Simulation summary

| Formula | Case | Functional | Remark | Principal ²⁹Si hyperfine value (smallest in size) [MHz] | Principal ²⁹Si hyperfine value (middle in size) [MHz] | Principal ²⁹Si hyperfine value (largest in size) [MHz] |
|---|---|---|---|---|---|---|
| zinc-blende SiC | Sc-for-Si substitution, 3C polytype, charge 0, spin 1/2, about C3v symmetry, nucleus: Si with 4 C at 1.88 Å, 4.53 Å from the atom with the most spin, mean of 3 alike | HSE06 | the isotropic part lacks core polarization | -1.77 | -2.11 | -7.32 |